First-principles data

Formula  Symmetry  Functional  Lowest optical phonon frequency at Γ (imaginary shown as negative) [cm^-1]
marcasite FeS2  -  DFT (LDA)  212.9
Ga3BP3Sb  Pmm2  DFT (LDA)  21.38